DFT results

| Formula | Case | Theory | Remark | Result |
|---|---|---|---|---|
| amorphous mixed oxide of indium, gallium and zinc in the atomic proportions 1:1:4 | Zn atom (bonded to 4 O; to 5 O without the defect; 2.70 Å from the defect) at an O vacancy (charge +2; the missing O was bonded to 1 In and 3 Zn; nearest metals In at 1.6 Å, Zn at 2.5 Å, Zn at 2.5 Å, Zn at 2.7 Å and Ga at 3.0 Å) | HSE06 on r2SCAN geometries | such values missed their lab check; a learned potential made the glass | ⁶⁷Zn NMR quadrupolar coupling parameter C_Q 24.1 MHz |
| amorphous form of InGaZnO₄ | Zn atom (neighbours O at 1.91, 1.94 and 1.98 Å; H at 1.71 Å; nearest metal Zn at 2.87 Å; 1.71 Å from the defect) at interstitial H (charge -1; as H on metal; nearest metals Zn at 1.7 Å, In at 1.9 Å, Zn at 2.7 Å, In at 2.9 Å and Ga at 3.3 Å) | HSE06 on r2SCAN geometries | such values missed their lab check; a learned potential made the glass; usually not the lowest form at this charge; includes a lasting rearrangement of the glass | ⁶⁷Zn NMR quadrupolar coupling parameter C_Q 21.3 MHz; quadrupolar asymmetry parameter ηQ 0.81 |
| amorphous mixed oxide of indium, gallium and zinc in the atomic proportions 2:1:2 | Zn atom (bonded to 4 O; 2.57 Å from the defect) at an O vacancy (charge 0; the missing O was bonded to 1 In, 1 Ga and 2 Zn; nearest metals Zn at 1.5 Å, Ga at 1.7 Å, In at 1.9 Å, Zn at 2.6 Å and Zn at 3.6 Å) | LAK on r2SCAN geometries | such values missed their lab check; a learned potential made the glass | ⁶⁷Zn NMR quadrupolar coupling parameter C_Q 34.2 MHz |
| amorphous mixed oxide of indium, gallium and zinc in the atomic proportions 1:3:6 | Zn atom (bonded to 5 O at 1.92 to 2.49 Å), sample 2, generated by quenching, no defect introduced | r2SCAN | such values missed their lab check; a learned potential made the glass | ⁶⁷Zn NMR quadrupolar coupling parameter C_Q 20.1 MHz; quadrupolar asymmetry parameter ηQ 0.10 |